Computed values

[r2SCAN+rVV10] fluorinated α-Al₂O₃(0001) with 15.3×10¹⁴ F/cm², ligand transfer F* + SiCl3(CH3) → Cl* + SiFCl2(CH3), which hands Cl to a top Al atom (originally bonded to 3 O and 3 F), lateral cell area of 1.37 nm² (remark: a surface atom is also pulled from its site; the product has a lower form): length of the Cl–Al bond formed in the reaction, in the product geometry = 2.05 Å